## Co(PF₃)₄* → Co(PF₃)₃* + PF₃* on Co/Si-terminated CoSi₂(110)
rev-vdW-DF2 results
transition-state Co–P bond length for the bond being broken: 2.22 Å
abs(ν_imag) at the TS, rigid slab: 52 cm^-1
Bader charge on the adsorbate in the transition state (net): -0.54 e
ZPE correction to the forward barrier: 0.00 eV

## gaseous Sn(nBu)Cl2, name: butyldichlorotin
G0W0@ωB97X-D3(BJ)//ωB97X-D3(BJ) results
remark: not checked against measurements
negative of the energy of occupied level 7 relative to vacuum, counted from the highest, degenerate levels grouped: 12.0 eV
negative of the energy of occupied level 8 relative to vacuum, counted from the highest, degenerate levels grouped: 12.2 eV
negative of the energy of occupied level 9 relative to vacuum, counted from the highest, degenerate levels grouped: 12.2 eV
negative of the energy of occupied level 10 relative to vacuum, counted from the highest, degenerate levels grouped: 12.7 eV
negative of the energy of occupied level 11 relative to vacuum, counted from the highest, degenerate levels grouped: 12.7 eV
negative of the energy of occupied level 12 relative to vacuum, counted from the highest, degenerate levels grouped: 14.0 eV